With PBEsol, we obtain for Ga substituting for B (6-fold site) in Nb7Ru6B8 (P6/m) (1 in 16) a mean density of states in a window of roughly ±0.4 eV centred on E_F of 0.431 states/eV per atom.

Calculations on a neutral Nb-on-Zr antisite in HfZrNb2N4 (P3m1) (32-atom cell) with PBEsol yield a mean density of states in a window of roughly ±0.4 eV centred on E_F of 0.289 states/eV per atom.

Calculations on a neutral Po vacancy in HfPo (P63/mmc) (36-atom cell) with EV93 yield a mean density of states in a window of roughly ±0.4 eV centred on E_F of 0.611 states/eV per atom.

Calculations on the point defect Hf_Sc (10-fold site) in Sc2PdZn5 (P21/m) (sublattice concentration 1/8) with r2SCAN+D3(BJ) yield a mean density of states in a window of roughly ±0.4 eV centred on E_F of 0.417 states/eV per atom.